At the r²SCAN level, tetragonal Ba$_{3}$SrSn$_{4}$O$_{12}$ [No. 111] (remark: doubtful: it includes the strain energy of another functional's geometry) shows an enthalpy of mixing ΔH$_{mix}$ from the I4/mcm end members SrSnO$_{3}$ and BaSnO$_{3}$ of 10.23 meV per atom. According to PW91, tetragonal BaSr$_{3}$Sn$_{4}$O$_{12}$ [No. 111] (remark: doubtful: it includes the strain energy of another functional's geometry) has an enthalpy of mixing ΔH$_{mix}$ from the I4/mcm end members SrSnO$_{3}$ and BaSnO$_{3}$ of 4.966 meV per atom.